Computed values

r²SCAN predicts that BaLaNi2As2 (space group No. 164) has a mean Bader basin volume (Ba) of 26.6 Å³, a mean Bader basin volume (La) of 21.4 Å³, a mean Bader basin volume (Ni) of 17.2 Å³ and a mean Bader basin volume (As) of 25.5 Å³.
r²SCAN predicts that LaRh3B2 (space group No. 191) has a mean Bader basin volume (La) of 18.4 Å³, a mean Bader basin volume (Rh) of 15.7 Å³ and a mean Bader basin volume (B) of 8.1 Å³.